DFT results

Cm$_2$PN$_4$ (space group Pnma) / r2SCAN meta-GGA / plasma energy ħω_p 1.86 eV / Fermi velocity v$_F$ (rms) 2.30 ×10⁵ m/s / interconnect figure of merit ρλ 34.5 ×10⁻¹⁶ Ω m² / ω$_p$,min 1.51 eV / largest principal plasma frequency 2.37 eV / resistivity × MFP along the best axis 21.8 ×10⁻¹⁶ Ω m²